polar orthorhombic (Pca21) Hf0.5Zr0.5O2 with Ag on 6.25% of the cation sites and compensating vacancies on 4.69% of the O sites, stress-free, one quasi-random Hf15Zr15Ag2O61 cell, uniform polarization reversal through the tetragonal structure / r²SCAN+rVV10 (remark: not checked against measurements; the path passes a structure below both polar states; the tetragonal structure is distorted) / ferroelectric switching barrier: 17.1 meV per formula unit
dimerized Si(100) slab (2×1 reconstruction, one terminal H per dimer atom), band of the skeletal bend at N bonded to two C and Mo (mixed with the skeletal bend at Mo bonded to three N and Si; Mo-N stretch of N bonded to two C and Mo; one mode per cell) at the reacting site after the step Si-H* + Mo(NtBu)2(NMe2)2 → Si-Mo(NtBu)2(NMe2)* + HNMe2, cell area 1.2 nm² / PBEsol (remark: not checked against measurements; the product may have lower forms; less sure, as it couples to atoms that were held; rough, from few k-points) / in-plane infrared intensity Ix + Iy per cell: 0.5 km/mol
regular Si-O bond in the near-interface region of SiO2 on the (001) surface of Si0.75Ge0.25 strained to Si, 0.8 Å into the amorphous SiO2 from interface 1, total charge 0, reaction: Si-O + NH3 → Si-NH2 + H-O / r²SCAN + transition-state theory with a kT/h prefactor (remark: one path at one site in one model; may include a change elsewhere in the stack; not checked against measurements) / base-10 logarithm of the zero-point-corrected forward rate in s⁻¹ at 125 °C: -14.7 / base-10 logarithm of the zero-point-corrected forward rate in s⁻¹ at 400 °C: -3.2 / log10(k_rev/s⁻¹) with zero-point energy correction at 125 °C: 9.3 / log10(k_rev/s⁻¹) with zero-point energy correction at 400 °C: 11.0
the transition state for diffusion of S into the Sc-terminated ScSi(010) surface, axes c < a < b, 1.7 S atoms/nm², between its most stable site on the surface and that up to 2.15 Å deep / rev-vdW-DF2 (remark: run without spin, though it may be magnetic; a whole plane shifted sideways, so it may depend on the slab's size; the saddle leads to a state with a displaced host atom) / height of S relative to the top atomic plane of the clean surface: -2.49 angstrom / distance from the sulfur atom to its nearest silicon neighbor: 2.14 angstrom / distance from the sulfur atom to its nearest scandium neighbor: 2.41 angstrom / net charge on sulfur (Bader partitioning): -1.50 e
tantalum aluminum carbide (Ta2AlC) (space group P6_3/mmc), vacancy-mediated Ca diffusion, from substitutional Ca on the Al sublattice plus an Al vacancy, the most stable pair having Ca on an Ta site / PBEsol on r²SCAN geometries (remark: not checked against measurements; an upper bound; activation energies built on it missed their lab check) / migration barrier within the (001) plane: 0.73 eV / highest transition-state energy among the impurity hops, referenced to the ground-state impurity–vacancy complex: 0.45 eV
amorphous In2O3 (a-In2O3), In atom (bonded to 5 O; 3.16 Å from the defect) at an O vacancy holding two H (charge +2; as one H on metal and a hydroxyl; the missing O was bonded to 4 In; nearest metals In at 2.1 Å, In at 2.1 Å, In at 2.4 Å, In at 2.6 Å and In at 3.5 Å) / LAK on r²SCAN geometries (remark: such values missed their lab check, which had only other elements; a learned potential made the glass; the sign means little, as η is near 1) / ¹¹⁵In quadrupolar coupling constant C_Q: -186 MHz
aluminum antimonide (AlSb) (space group F-43m), under (111)[1-10] shear, all other stress components relaxed / RPBE / true stress in shear at 1.4% strain: 0.34 GPa / true stress in shear at 3.5% strain: 0.84 GPa / true stress in shear at 7% strain: 1.64 GPa / true stress in shear at 10.5% strain: 2.40 GPa / true stress in shear at 14% strain: 3.07 GPa / true stress in shear at 17.5% strain: 3.64 GPa
dissociation of adsorbed Ni(PF3)2 into adsorbed Ni(PF3) and PF3 on the Al-terminated NiAl(100) surface / harmonic transition-state theory on r²SCAN+rVV10//rev-vdW-DF2 (remark: the same calculation in rev-vdW-DF2 missed its lab check on barriers; the barrier may be far too high, as the top wasn't joined to the reactant; no saddle, as the path falls straight to the products) / log10 of the forward rate constant in s⁻¹ at 200 °C: 4.5 / log10 of the forward rate constant in s⁻¹ at 300 °C: 6.0 / log10 of the forward rate constant in s⁻¹ at 400 °C: 7.0 / log10 of the backward rate constant in site⁻¹ s⁻¹ at 300 °C and unit coverages: -3.2